We ran r²SCAN on HSE06 geometries on Y substituting for La adjacent to a missing O atom in hexagonal La<sub>2</sub>O<sub>3</sub> (P-3m1) (charge -1, spin 1/2, on the O site with 6 La at a mean 2.73 Å, about C1 symmetry, nucleus: La with 7 O at 2.31 to 2.76 Å, 3.96 Å from the atom with the most spin) (remark: this charge is never the stable one; the defect's images may have set the spin's place) and found that its net spin on the atom (in its Voronoi cell) is 0.007 electrons.
We ran HSE06 hybrid DFT on a germanium vacancy close to the interface between SiO<sub>2</sub> and Si<sub>0.75</sub>Ge<sub>0.25</sub>(110) strained to the Si lattice constant (4.8 Å into Si<sub>0.75</sub>Ge<sub>0.25</sub> from interface no. 1, site having 1 Ge and 3 Si atoms as bonding partners) (remark: one site in one model; the carrier is trapped on other atoms nearby) and found that its net spin moment (charge state -1) is 1 μB, its shortest distance across the vacancy, Si-Si (charge state -1) is 2.44 Å and its largest Hirshfeld spin of one atom, on Ge (charge state -1) is 0.39 μB.
When the reaction Hf(CH3O)(MeCp)2(CH3)(g) + 1/3 Si3H8(g) → HfSi(s) + 2 cyclo[C(CH2)CHCHCHCH](g) + HCHO(g) + 7/3 H2(g) + CH4(g) is calculated with r²SCAN+rVV10//rev-vdW-DF2 (remark: this method missed its lab check, putting depositions too far uphill), the electronic reaction energy is 5.49 eV, the reaction free energy with each gas at 1 bar (200 °C) is 1.83 eV, the reaction free energy with each gas at 1 bar (300 °C) is 1.17 eV and the reaction free energy with each gas at 1 bar (400 °C) is 0.52 eV.
When a surface Si atom (bonded to 3 Si, and to N of the adsorbate; 1.4 Å below the adsorbate-free surface's top heavy atom) beside reacted Sn(NMe2)4 (split into C6H18FN3Sn (with F from the slab, with no bond to the surface) and C2H6N (on Si)) on Si(100)-(2×1), with one F on each dimer atom (coverage 0.85 per nm²) is calculated with r²SCAN ΔSCF on r²SCAN+rVV10 geometries (remark: its lab check passed, but had no case like this; other products may be lower), the core-level Si 2p3/2 binding energy (from the vacuum level of the adsorbate-free surface, calibrated to one measured line) is 105.98 eV, the core-level Si 2p3/2 binding-energy shift (relative to the substrate's own line) is 0.43 eV, the initial-state part of the Si 2p3/2 shift (relative to the substrate's own line) is 0.09 eV and the final-state (screening) part of the Si 2p3/2 shift (relative to the substrate's own line) is 0.34 eV.
We ran RPBE//rev-vdW-DF2 on Ir(cod)(Cp)* + O* → Ir(cyclo[CCH<sub>2</sub>CH<sub>2</sub>CHCHCH<sub>2</sub>CH<sub>2</sub>CH])(Cp)* + OH* on Ir(100) (cod: 1,5-cyclooctadiene) (remark: this method puts whole depositions too far uphill; an adsorbate's ring lies on the surface, and has nearly left its metal) and found that its reaction energy (each species adsorbed separately) is -2.04 eV.
We ran DFT (PBEsol) on the band of the twist of NH2 bonded to Hf and Si (mixed with the rock of NH2 bonded to Hf and Si; the 3rd highest in wavenumber of 3 such; one mode per cell) at the reacting site after the step N-H* + HfBr4 → N-HfBr3* + HBr on β-Si<sub>3</sub>N<sub>4</sub>(0001) surface terminated with 6.0 NH<sub>2</sub> and 6.0 NH per nm² (cell area 1.5 nm²) (remark: not checked against measurements; the product may have lower forms; less sure, as it couples to atoms that were held; rough, from few k-points) and found that its infrared intensity (per cell, summed over both in-plane directions) is 14 km/mol.
When interstitial N in wurtzite BeO (P63mc) (charge -1, no free-carrier scattering, averaged over directions) is calculated with PBEsol (partly with r²SCAN force constants) + T-matrix and Boltzmann transport (remark: the same calculation in r2SCAN missed its lab check on dopants that give free carriers; the defect's scattering is probably a little low), the threshold defect concentration (lowering the lattice thermal conductivity at 300 K by 10%) is 6.4e+18 cm⁻³ and the threshold defect concentration (lowering the lattice thermal conductivity at 300 K by 50%) is 7.5e+19 cm⁻³.
When the band of the antisymmetric Hf-O stretch of O bonded to four Hf (one mode per cell) at the reacting site before the step O-H* + O-Hf(OH)3* → (O)2Hf(OH)2* + H2O (earlier: HfCl4 binds at O-H and loses Cl as HCl, then H2O replaces the grafted group's Cl with OH, releasing HCl (three times)) on hydroxylated monoclinic HfO2(-111), with 2.3 terminal OH and 2.3 bridging OH per nm² (1.3 nm² cell) is calculated with DFT (PBEsol) (remark: not checked against measurements; less sure, as it couples to atoms that were held), the infrared intensity (per cell, field normal to the surface) is 2.2 km/mol.
We ran r2SCAN meta-GGA on B substituting for Ga adjacent to a N interstitial in hexagonal GaN (charge 0, Cs symmetry, local vibrational mode: the 6th highest of 10, mostly of atoms other than the defect's N and B, in a phonon gap) (remark: its lab check passed, but had no case like this) and found that its isotope shift of the harmonic wavenumber (¹⁰B in place of ¹¹B at the defect's B) is 2.0 cm-1 and its isotope shift of the harmonic wavenumber (¹⁵N in place of ¹⁴N at an N 1.36 Å from the defect's N) is -4.9 cm-1.
We ran DFT (PBEsol) on the band of the O-H stretch of OH bonded to Hf (the 3rd highest in wavenumber of 3 such; one mode per cell) at the reacting site before the step Hf-O-H* + SiH(NMe2)3 → Hf-O-SiH(NMe2)2* + HNMe2 (earlier: HfCl4 binds at O-H and loses Cl as HCl, then H2O replaces the grafted group's Cl with OH, releasing HCl (three times)) on α-cristobalite SiO2(101) with 4.9 single silanols per nm² (1.6 nm² cell) (remark: not checked against measurements; rough, from few k-points) and found that its infrared intensity (per cell, summed over both in-plane directions) is 51 km/mol.
When TiO<sub>2</sub>:B,H (rutile, 1 B_Ti + 1 H_i in 16 f.u.) (space group P1, fully optimized lattice, most stable atomic arrangement found) is calculated with r²SCAN+rVV10 (remark: not checked against measurements; the rutile cell can't hold a distortion that may lower it), the mean bond length of Ti is 1.948 Å, the shortest bond of Ti is 1.762 Å, the effective coordination number of Ti is 5.8, the largest displacement of Ti from its ideal site is 0.21 Å, the mean bond length of B is 1.390 Å and the shortest bond of B is 1.378 Å.
When a Ga atom (bonded to 4 O; 3.85 Å from the defect) at interstitial H (charge -1; as a hydroxyl; nearest metals Zn at 2.2 Å, Ga at 2.5 Å, Zn at 2.5 Å, Zn at 2.7 Å and Ga at 3.0 Å) in amorphous GaZnO_x (Ga/Zn = 1/1) is calculated with HSE06 on r²SCAN geometries (remark: such values missed their lab check; a learned potential made the glass; metals trap two of the electrons), the quadrupole coupling C_Q of ⁷¹Ga is -14.8 MHz.